Computed values

## alpha-quartz SiO₂, Ge-vacancy pair (Ge_Si–V_O), charge +1, spin 1/2, about C1 symmetry, nucleus: Si with 4 O at 1.61 to 1.62 Å, 3.2 Å from the atom with the most spin
PBEsol on HSE06 geometries results
remark: this charge is never the stable one
net spin on the atom (in its Voronoi cell): 0.008 electrons

## rutile SnO₂ [P4₂/mnm, no. 136], Sn vacancy (V_Sn), charge -3, spin 1/2, about C1 symmetry, nucleus: Sn with 6 O at 2.01 to 2.08 Å, 2.06 Å from the atom with the most spin
DD-PBE0 on HSE06 geometries results
net spin on the atom (in its Voronoi cell): -0.007 electrons

## Si, Se–vacancy pair (Se_Si–V_Si), charge -1, spin 1/2, about Cs symmetry, nucleus: Si with 4 Si at 2.36 to 2.40 Å, 4.12 Å from the atom with the most spin, mean of 2 alike
DD-PBE0 on HSE06 geometries results
remark: sensitive to the k-mesh
net spin on the atom (in its Voronoi cell): 0.033 electrons

## β-Si3N4 [P63/m], P on Si's site next to interstitial H, charge -1, spin 1/2, about C1 symmetry, nucleus: P with 2 N at 1.74 to 1.76 Å, part of the defect and with the most spin
HSE06 results
remark: this charge is never the stable one
net spin on the atom (in its Voronoi cell): 0.596 electrons
net s spin on the atom (in its PAW sphere): 0.021 electrons
net p spin on the atom (in its PAW sphere): 0.370 electrons
net d spin on the atom (in its PAW sphere): 0.011 electrons

## Si2N2O [Cmc21], Ti on Si's site, charge -2, spin 1, about C1 symmetry, nucleus: Si with 3 N at 1.64 to 1.76 Å and 1 O at 1.65 Å, 2.98 Å from the atom with the most spin, mean of 2 alike
PBEsol on HSE06 geometries results
remark: this charge is never the stable one; the ground state is unsure
net spin on the atom (in its Voronoi cell): 0.026 electrons

## baddeleyite-type HfO₂, W dopant on a Hf site (W_Hf), charge -2, spin 1, about C1 symmetry, nucleus: Hf with 7 O at 2.01 to 2.27 Å, 3.19 Å from the atom with the most spin
PBEsol on HSE06 geometries results
remark: this charge is never the stable one
net spin on the atom (in its Voronoi cell): 0.005 electrons

## 4H-SiC, carbon divacancy (V_C–V_C), 4H polytype, charge -1, spin 1/2, on the quasi-cubic site of C and the quasi-cubic site of C, about C1 symmetry, nucleus: Si with 2 C at 2.14 to 2.16 Å and 3 Si at 2.33 to 2.45 Å, 3.91 Å from the atom with the most spin
r2SCAN on HSE06 geometries results
net spin on the atom (in its Voronoi cell): 0.026 electrons

## zincblende SiGe [F4̄3m, no. 216], vacancy-F pair (V_Ge–Fᵢ), an ordered alloy, charge -1, spin 1, about Cs symmetry, nucleus: Si with 4 Ge at 2.40 Å, 6.09 Å from the atom with the most spin, mean of 2 alike
r2SCAN on HSE06 geometries results
net spin on the atom (in its Voronoi cell): 0.015 electrons

## HfZrO4 [Pc], interstitial O, polar orthorhombic phase, Hf and Zr in alternate (001) planes, charge -1, spin 1/2, about C1 symmetry, nucleus: Hf with 7 O at 2.06 to 2.22 Å, 2.07 Å from the atom with the most spin
r2SCAN on HSE06 geometries results
remark: this charge is never the stable one
net spin on the atom (in its Voronoi cell): -0.009 electrons

## hexagonal La₂O₃, oxygen divacancy (V_O–V_O), charge +1, spin 1/2, on the O site with 6 La at a mean 2.73 Å and the O site with 4 La at a mean 2.39 Å, about Cs symmetry, nucleus: La with 6 O at 2.33 to 2.76 Å, 3.75 Å from the atom with the most spin
PBEsol on HSE06 geometries results
net spin on the atom (in its Voronoi cell): 0.005 electrons

## GaAs, arsenic–gallium divacancy (V_As–V_Ga), charge -1, spin 1/2, about Cs symmetry, nucleus: As with 4 Ga at 2.44 to 2.49 Å, 2.47 Å from the atom with the most spin, mean of 2 alike
HSE06 results
remark: this charge is never the stable one
net spin on the atom (in its Voronoi cell): 0.042 electrons
net s spin on the atom (in its PAW sphere): 0.002 electrons
net p spin on the atom (in its PAW sphere): 0.017 electrons
net d spin on the atom (in its PAW sphere): 0.002 electrons

## InGaZnO₄ [P2/m, no. 10], Ag dopant on a Ga site (Ag_Ga), Ga and Zn ordered in rows, charge +1, spin 1/2, about Cs symmetry, nucleus: In with 6 O at 2.13 to 2.23 Å, 4.86 Å from the atom with the most spin, mean of 2 alike
PBEsol on HSE06 geometries results
net spin on the atom (in its Voronoi cell): 0.000 electrons

## zinc-blende GaP [F-43m], interstitial H, charge 0, spin 1/2, about C3v symmetry, nucleus: P with 4 Ga at 2.36 Å, 5.96 Å from the atom with the most spin, mean of 3 alike
DD-PBE0 on HSE06 geometries results
remark: this charge is never the stable one
net spin on the atom (in its Voronoi cell): 0.012 electrons

## m-ZrO₂, oxygen divacancy (V_O–V_O), charge +1, spin 1/2, on the O site with 4 Zr at a mean 2.21 Å and the O site with 3 Zr at a mean 2.09 Å, about C1 symmetry, nucleus: Zr with 5 O at 2.03 to 2.23 Å, 3.47 Å from the atom with the most spin
r2SCAN on HSE06 geometries results
net spin on the atom (in its Voronoi cell): 0.205 electrons

## GaN, Ga antisite on the N site (Ga_N), charge +3, spin 1/2, about Cs symmetry, nucleus: Ga with 2 N at 2.13 Å and 3 Ga at 2.38 to 2.39 Å, part of the defect and with the most spin
HSE06 results
remark: this charge is never the stable one
net spin on the atom (in its Voronoi cell): 0.328 electrons
net s spin on the atom (in its PAW sphere): 0.027 electrons
net p spin on the atom (in its PAW sphere): 0.210 electrons
net d spin on the atom (in its PAW sphere): 0.004 electrons